First-principles data

crystal  space group  case  theory  result
PbGe$_{3}$Si  Imm2  -  r2SCAN  longest distance from Ge to its first shell of neighbours 2.679 Å
AuGeAs2  C2/m  -0.75% biaxial strain in the (010) plane  PBEsol  longest distance from Ge to its first shell of neighbours 2.743 Å; strain normal to the (010) plane 0.736 %
β-SrGeP$_{2}$O$_{8}$  -  ε_[010] = -1%, uniaxial  r2SCAN  longest distance from Ge to its first shell of neighbours 1.885 Å; mean transverse strain 0.379 %
SnGe  C2/m  under an applied pressure of 4 GPa  r2SCAN  longest distance from Ge to its first shell of neighbours 2.605 Å; change in volume -6.172 %
Ge$_{2}$N$_{2}$O  Imm2  ε$_{biax}$ = +1.6% in the (001) plane  r2SCAN  longest distance from Ge to its first shell of neighbours 1.848 Å; strain normal to the (001) plane -1.359 %
Ge$_{3}$Se$_{4}$O$_{2}$  P1  ε$_{biax}$ = -1.2% in the (010) plane  r2SCAN  longest distance from Ge to its first shell of neighbours 1.787 Å; strain normal to the (010) plane 0.940 %
TiNiGe  Pnma  ε_[010] = -2%, uniaxial  r2SCAN  longest distance from Ge to its first shell of neighbours 2.659 Å; mean transverse strain 0.657 %
Ag$_{2}$GeTe$_{2}$S  Cmc2$_{1}$  under an applied pressure of 3 GPa  r2SCAN  longest distance from Ge to its first shell of neighbours 2.517 Å; change in volume -5.659 %
Sc$_{2}$SiGeO$_{7}$  Cm  ε$_{biax}$ = -2.25% in the (001) plane  r2SCAN  longest distance from Ge to its first shell of neighbours 1.748 Å; strain normal to the (001) plane 2.266 %
SiGe  P2$_{1}$  ε_[100] = -2%, uniaxial  r2SCAN  longest distance from Ge to its first shell of neighbours 2.470 Å; mean transverse strain 0.346 %
Ti$_{2}$GaGe$_{3}$  Amm2  ε$_{biax}$ = +2.4% in the (001) plane  r2SCAN  longest distance from Ge to its first shell of neighbours 3.216 Å; strain normal to the (001) plane -1.410 %
SnGe$_{3}$C$_{2}$  Cm  under an applied pressure of 8 GPa  r2SCAN  longest distance from Ge to its first shell of neighbours 2.016 Å; change in volume -6.604 %